According to r2SCAN, TaTi2O2N3 (space group No. 63) has a magnetization M of 0.0 μB per atom.

At the HSE06+D3 level, POF3 (space group No. 160) shows a calculated band gap of 8.1 eV.